interstitial C near the interface of SiO2 on 4H-SiC(1-100), 1.0 Å into the amorphous SiO2 from interface 2, bonded to 1 C + 1 O at charge +2, bonded to 1 C + 1 O + 1 Si at charge -2; HISS (remark: one site in one model; includes a wider rearrangement of the stack; the defect moves or rebonds away from this site; not converged with the cell's size; the same calculation in HSE06 missed its lab check); +2/0 trap level above the valence band edge of 4H-SiC: 0.48 eV